Simulation summary

Calculations on NiIrO4 (nickel iridium oxide) (space group Cmmm) with HSE06 yield a calculated electronic band gap of 0.75 eV. With r2SCAN, we obtain for VMoCr2 intermetallic (space group Fm-3m) a 3d-projected electron count per V site in the occupied bands of 3.8, a centroid of the occupied V 3d PDOS (EF = 0) of -1.62 eV, a 4d-projected electron count per Mo site in the occupied bands of 5.3, a centroid of the occupied Mo 4d PDOS (EF = 0) of -2.55 eV, a 3d-projected electron count per Cr site in the occupied bands of 5.2 and a centroid of the occupied Cr 3d PDOS (EF = 0) of -1.78 eV.